r2SCAN+rVV10 predicts that the reaction Si-C + HBr → Si-Br + H-C of one molecule with one Si-C bond in a-SiOCN (11 at.% H, Si40O40N18C10H14 supercell) (single Si–C bond (2.03 Å) selected for a low-lying transition state, with the Si under attack coordinated by 1 O + 1 N + 2 C and the leaving C coordinated by 4 Si, angles to the bond 99°, 115° and 116°) (remark: this method missed its lab check on reaction energies; the glass is a bond-switching model) has a reaction energy (from the free gas and the empty glass, negative if favourable) of 0.01 eV.